Computed values

DFT (r2SCAN) gives Ho₆PoO₁₂ in R3̄, #148 an energy of formation of -3.3 eV/atom.
DFT (r2SCAN) gives Ni₃Fe₃Mn₂ in Pmm2, #25 an energy of formation of -0.1 eV/atom.
r²SCAN+U gives 4H-Mn₂SrBaO₆ an energy of formation of -2.5 eV/atom.
DFT (r2SCAN) gives Be₄GeSiSe₄ in R3m, #160 an energy of formation of -0.7 eV/atom.